Simulation summary

Ba3 S5 Sn1 [I4/mcm, No. 140] / r2SCAN+rVV10 (remark: has imaginary modes) / largest imaginary phonon frequency -55 cm⁻¹ / highest lattice vibrational frequency 423 cm⁻¹ / zone-center wavenumber νLO of the highest longitudinal mode 423 cm⁻¹
inverse perovskite Sr3GeO [Pnma, No. 62] / r2SCAN+rVV10 (remark: without LO-TO splitting) / highest Γ-point phonon frequency 370 cm⁻¹